Computed values

crystal, case, method, remark, binding energy (positive if bound) relative to 2 separate atoms of interstitial F 5.4 Å into the amorphous SiO2 (Fermi level at the VBM of 4H-SiC) [eV], binding energy (positive if bound) relative to 2 separate atoms of interstitial F 5.4 Å into the amorphous SiO2 (Fermi level at mid-gap of 4H-SiC) [eV], binding energy (positive if bound) relative to 2 separate atoms of interstitial F 5.4 Å into the amorphous SiO2 (Fermi level at the CBM of 4H-SiC) [eV]
O vacancy with added 2 F near the interface of SiO2 on 4H-SiC(11-20), "d_int = 0.6 Å (in a-SiO2, from interface #1)", HSE06, one site in one model; not checked against measurements, 7.24, 4.24, 1.10